Compound	Case	Functional	Remark	Mean Born effective charge of Na along a [e]	Mean Born effective charge of Na along b [e]	Mean Born effective charge of Na along c [e]	Mean Born effective charge of La along a [e]	Mean Born effective charge of La along b [e]	Mean Born effective charge of La along c [e]
Ruddlesden-Popper-type Sr3Ti2O7 in which Sr is partly replaced by La and Na (2 and 2, respectively, per 2 formula units)	lowest arrangement found, stress-free, space group Cc, the ideal Ruddlesden-Popper cell's axes a ≤ b	PBEsol on r²SCAN+rVV10 geometries	not checked against measurements	1.09	1.09	1.42	4.31	4.31	3.31